Q: What does DFT-r2SCAN give for Pu2O2(CN2) (P-3m1)?
A: The net magnetic moment μ is 0.00 μ_B/atom.

Task: estimate the DFT-r2SCAN result for tantalum sulfide (Ta5S8) (P63/mmc).
Answer: net magnetic moment μ 0.09 μ_B/atom